Ga2BAlN3P [Pm] was studied in RPA@r2SCAN, where its formation energy equals -0.73 eV per atom.
Within RPA@r2SCAN, MoTi [Pm-3m] is found to have a formation energy of 0.02 eV per atom.
TiCuAl intermetallic [P4/nmm] was studied in MACE-MPA-0 (machine-learned potential), where its formation energy equals -0.26 eV per atom.
Within DFT-r2SCAN, ordered Ge0.5Sn0.5O2 [Cc] is found to have a formation energy of -1.57 eV per atom.
Within DFT (LDA), hafnium tantalum platinum sulfide (HfTa2Pt2S10) [C2/m] (remark: doubtful: it includes the strain energy of another functional's geometry) is found to have a formation energy of -0.98 eV per atom.
Within PBEsol+D3(BJ), Ga2BiPO8 [Cmmm] (remark: doubtful: it includes the strain energy of another functional's geometry) is found to have a formation energy of -1.61 eV per atom.
Within DFT-PBEsol, YAlSi [P4/nmm] is found to have a formation energy of -0.58 eV per atom.
Within DFT-HSE06, K2ZnSnBi2 [P3m1] is found to have a formation energy of -0.28 eV per atom.
Within MS2, GaSiO3 [P-31m] (remark: doubtful: it includes the strain energy of another functional's geometry) is found to have a formation energy of -2.22 eV per atom.
Within DFT-PBEsol, lead mercury sulfide (PbHg2S3) [Cc] (remark: doubtful: the cell's symmetry or starting geometry may have kept it from a lower structure) is found to have a formation energy of -0.23 eV per atom.
CaPtAl [P-62m] was studied in DFT-HSE06, where its formation energy equals -0.97 eV per atom.
Within MS2, cesium silver oxide (CsAgO2) [C2/c] is found to have a formation energy of -0.81 eV per atom.
Within PET-OMAD-S (machine-learned potential), vanadium germanide (VGe2) [I4/mmm] is found to have a formation energy of -0.21 eV per atom.
As4 Hg1 S1 Sc4 [R3m] was studied in DFT-HSE06, where its formation energy equals -0.96 eV per atom.
Within DFT-PBEsol, BaNiZnAl2 intermetallic [I4mm] is found to have a formation energy of -0.24 eV per atom.
GdPt5Al2 intermetallic [I4/mmm] was studied in DFT-HSE06, where its formation energy equals -1.22 eV per atom.
Within DFT-HSE06, TaCo3Zn2 intermetallic [P4/mmm] (remark: doubtful: the cell isn't fully relaxed) is found to have a formation energy of -0.15 eV per atom.
Within SCAN, lanthanum ruthenium iridium phosphide (LaRuIrP2) [I-4m2] is found to have a formation energy of -1.12 eV per atom.
Mg3Hg3S4Te2 [P3m1] was studied in r2SCAN+SOC, where its formation energy equals -0.74 eV per atom.
gallium niobium oxide (GaNbO4) [F-43m] was studied in WC, where its formation energy equals -2.25 eV per atom.
Ag4Br2I3Cl3 [Cm] was studied in DFT (LDA) (remark: doubtful: it includes the strain energy of another functional's geometry), where its formation energy equals -0.48 eV per atom.
AgSrCO3F [P-6m2] was studied in SevenNet-l3i5 (machine-learned potential), where its formation energy equals -1.88 eV per atom.
Within r2SCAN-L, WNi3 intermetallic [Pm-3n] is found to have a formation energy of -0.04 eV per atom.
Within DFT-PBEsol, ordered In0.5Ga0.5P [Cm] is found to have a formation energy of -0.28 eV per atom.
cadmium mercury telluride (Cd6HgTe7) [R3m] was studied in DFT-PBEsol, where its formation energy equals -0.35 eV per atom.
Lu2Si2O7 [Fd-3m] was studied in MACE-MPA-0 (machine-learned potential), where its formation energy equals -3.31 eV per atom.
Within GAM, Pb4 S1 Se4 Sr1 [Immm] is found to have a formation energy of -0.71 eV per atom.
Within RPA@PBEsol, TaFeIrAl intermetallic [F-43m] (remark: doubtful: it includes the strain energy of another functional's geometry) is found to have a formation energy of -0.56 eV per atom.
InGa7Sb8 [F-43m] was studied in PET-OMat-S (machine-learned potential), where its formation energy equals -0.13 eV per atom.
Within DFT-HSE06, Zr6AlC [R-3] is found to have a formation energy of -0.34 eV per atom.
Within DFT-HSE06, lanthanum platinum gallium germanide (LaPt2GaGe) [I4mm] is found to have a formation energy of -1.03 eV per atom.
Within PET-OMAD-S (machine-learned potential), Al7P4As3 [R3m] is found to have a formation energy of -0.50 eV per atom.